First-principles data

Within r2SCAN+rVV10, C16H22CuN4O10 in P-1 is found to have a m*h (5° off [1−10]) of 20 m_0.

Within r2SCAN+U+rVV10, InMnKBr4 in P2_1/m, monoclinic is found to have an electron occupation of the 5p subshell per indium atom of 0.8, an electron occupation of the 4p subshell per bromine atom of 5.6 and an occupied Br 4p band center relative to the valence band maximum of -2.05 eV.